Simulation summary

We ran ωB97M-V/SMD//B3LYP-D4 on the intermediate in the aqueous cleavage of the Sc-O bond of Sc(OH)2(H2O)-OSc(OH)2(H2O) (a cluster model of Sc2O3) by HF with H3O⁺ (3 further explicit waters, etchant at 1 mol/L, its parts already together, a path on which the metal first binds the new group; at this point: with the bond whole and a new group other than water on the metal) and found that its Sc(central)–O(leaving) Wiberg index is 0.40.